Computed values

formula & space group & case & functional & remark & result \\
\hline
RuAg$_{4}$ & #2 & - & GGA-PBEsol & not the ground state & density 11.03 g/cm³; mean distance to the nearest neighbour 2.806 Å; lattice constant a 4.036 Å; lattice constant b 4.890 Å; lattice constant c 4.891 Å; mean distance from the Ru site to its 12 nearest neighbours 2.824 Å \\
HfTi$_{2}$VO$_{8}$ & #115 & - & optB88-vdW & - & magnetic moment 0.08 μB/atom \\
Mo2Se3Te & P3m1 & -2.4% biaxial strain in the (0001) plane & PBE+D2 & - & electron effective mass 0.44 m_e \\
ordered Ta$_{0.5}$Nb$_{0.5}$MoS$_{4}$ & #6 & - & LDA & - & density of states within about 0.4 eV of the Fermi level 0.519 states/eV per atom \\